Computed values

Formula & Space group & Case & Method & Result & measured \\
\hline
Mg$_{6}$AgGa$_{2}$ & P$\bar{6}$2m & - & DFT-r2SCAN & density 3.690 g/cm³; mean distance to the nearest neighbour 2.848 Å; lattice constant a 7.858 Å; lattice constant c 3.308 Å; mean distance from the Ag site to its 11 nearest neighbours 2.923 Å & - \\
CaBF5 & Pmn21 & - & DFT-r2SCAN & density 3.241 g/cm³; mean distance to the nearest neighbour 1.685 Å; lattice constant a 4.764 Å; lattice constant b 7.830 Å; lattice constant c 4.008 Å; mean distance from the Ca site to its 11 nearest neighbours 2.576 Å & - \\
Mg2LaNbO6 & C2/m & - & DFT-HSE06 & density 4.676 g/cm³; mean distance to the nearest neighbour 2.006 Å; lattice constant a 10.93 Å; lattice constant b 5.340 Å; lattice constant c 5.184 Å; β of the conventional cell 117.9 ° & - \\
In$_{2}$Al$_{5}$As$_{6}$Bi & R3m & - & DFT-r2SCAN & density 4.760 g/cm³; mean distance to the nearest neighbour 2.511 Å; lattice constant a 4.141 Å; lattice constant c 72.08 Å; mean distance from the Bi site to its 4 nearest neighbours 2.769 Å & - \\
Ca3Mn2N4 & C2/m & spins alternating (010) planes & DFT-PBEsol & density 4.130 g/cm³; mean distance to the nearest neighbour 1.994 Å & - \\
chalcopyrite beryllium silicon nitride & I$\bar{4}$2d & - & DFT-r2SCAN & density 3.242 g/cm³; mean distance to the nearest neighbour 1.749 Å; lattice constant a 4.054 Å; lattice constant c 8.120 Å; shortest distance from Be to another atom 1.771 Å & BeSiN2 (wurtzite, P63mc): density = 3.24 g/cm³ (calculated from lattice parameters, X-ray) \\
AsIn$_{2}$AlO$_{6}$ & R3 & - & DFT-r2SCAN & density 5.954 g/cm³; mean distance to the nearest neighbour 1.898 Å; lattice constant a 5.234 Å; lattice constant c 15.08 Å; mean distance from the As site to its 6 nearest neighbours 2.307 Å & - \\
La2PAs & Imma & - & DFT-PBEsol & density 5.773 g/cm³; mean distance to the nearest neighbour 3.010 Å; lattice constant a 8.546 Å; lattice constant b 12.09 Å; lattice constant c 8.548 Å & - \\